| Compound | Symmetry | Case | Theory | Remark | Result |
|---|---|---|---|---|---|
| PrZn3MnN4 | C2/m, No. 12 | - | r2SCAN meta-GGA | 4f moments left out | maximum atomic magnetic moment μ_max 2.93 μB; magnetisation μ_0M 0.00 T; energetic preference for ferromagnetism over the lowest-lying alternative ordering -76 meV per magnetic atom |
| BaFeZnAs2 | P4/nmm, No. 129 | double counting: fixed, bands: r2scan, kelvin: 600 | r²SCAN+DMFT at 600 K with a fixed double counting | - | share of the density of states projected onto magnetic ions at the poorer gap edge in dynamical mean-field theory (0 if there is no gap or a wide band sets it) 0.00 % |